First-principles data

Formula	System	Functional	Remark	Common logarithm of the net per-site reaction rate in s⁻¹ at 150 °C, competition from other reactions ignored	Common logarithm of the net per-site reaction rate in s⁻¹ at 250 °C, competition from other reactions ignored	Common logarithm of the net per-site reaction rate in s⁻¹ at 350 °C, competition from other reactions ignored	Common logarithm of the net per-site reaction rate in s⁻¹ at 450 °C, competition from other reactions ignored
amorphous HfO2 surface bearing 6.7 OH groups per nm²	reaction SiH3Cl → SiH3* + Cl*, 10 Pa gas pressure, 1.19 nm² cell	transition-state theory on rev-vdW-DF2//r2SCAN+rVV10	this method missed its lab check on sticking probabilities; a lower path may exist; an adduct forms first, over the path's highest saddle; one patch of a glass that a learned potential made; other bonds change too; the product can fall back, so it assumes a further step that takes 1 s	1.2	-1.4	-3.2	-4.5